Calculated properties

Crystal & Case & Theory & Remark & Cl–Si bond length [angstrom] & Adsorbate–surface Cl–Si bond length [angstrom] & z − z(top heavy atom of the adsorbate-free surface) [angstrom] \\
\hline
clean NiSi(010) (Pnma setting, b the shortest axis) & Cl atom (bonded to Si, and to Si of the surface) of intact adsorbed SiMeCl3, coverage 0.89 × 10¹⁴ cm⁻² & r²SCAN+rVV10 & the thin slab distorts; the surface is metastable, as it has a lower form; at best metastable, as a reacted form is lower & 2.23 & 2.35 & 2.1 \\